DFT results

Crystal, Symmetry, Theory, ν of the strongest IR band [cm-1], Absolute infrared intensity of the most intense band [km/mol], Total infrared intensity [km/mol], Largest ω_LO among the polar modes [cm-1]
orthorhombic BaAl4O7, Pmn2_1, r²SCAN, 877, 1079, 7383, 979
rhombohedral AgCuF6, R-3, r2SCAN and HSE06, 514, 1879, 3511, 611
Cs2Al2Sb2O7, P-3m1, r²SCAN, 710, 4234, 7169, 1036
monoclinic Mg3Hf2ZrN6, C2/m, r²SCAN, 297, 6788, 21522, 676
cubic Rb2NaRhF6, Fm-3m, r²SCAN, 513, 1089, 1615, 566
tetragonal Ta9VO25, I-4, r²SCAN, 738, 14901, 70114, 1023
monoclinic LiCo2P3O10, P2_1/m, r2SCAN+U and HSE06, 913, 1932, 11768, 1267
Ca2CoWO6, P21/c, r2SCAN+U and HSE06, 581, 1225, 10626, 764
KMgPO4·H2O, Pmn21, r²SCAN, 3575, 976, 6182, 3601
NaTiSi2O6, P-1, r2SCAN+U and HSE06, 897, 1440, 8416, 1164
Cd4Al6O12Te, I-43m, r²SCAN, 824, 5841, 13799, 889
CoZrF6, R-3m, r2SCAN+U and HSE06, 514, 1609, 3053, 655
trigonal Sr3TeSe2, P-3m1, r2SCAN+rVV10 and r2SCAN, 134, 714, 1101, 194
monoclinic Rb2Bi2(SeO3)3F2, Cm, r²SCAN, 666, 1704, 11446, 830
trigonal BiSnSbO6, P-31c, r²SCAN, 395, 2334, 8591, 671
trigonal CaIrSiO6, P-31c, r2SCAN and HSE06, 542, 5375, 9033, 765
trigonal SrV2F6, P-31m, r2SCAN+U and HSE06, 396, 1133, 1864, 517
rhombohedral CdUO4, R-3m, r²SCAN, 275, 2798, 6514, 701
orthorhombic BaLaCuTeS2, Cmcm, r2SCAN+rVV10 and r2SCAN, 193, 726, 1821, 279
h-LiMnBO3, -, r2SCAN+U and HSE06, 1232, 2356, 4062, 1379
monoclinic La4N2SeS2, C2/m, r2SCAN+rVV10 and r2SCAN, 442, 2511, 9337, 593
tetragonal SmOBr, P4/nmm, r2SCAN+rVV10 and r2SCAN, 368, 1217, 1685, 573
tetragonal Ba4BiAsO, I4mm, r2SCAN+rVV10 and r2SCAN, 232, 1319, 3130, 297
triclinic NaLa(SO4)2, P-1, r²SCAN, 1162, 1370, 7543, 1253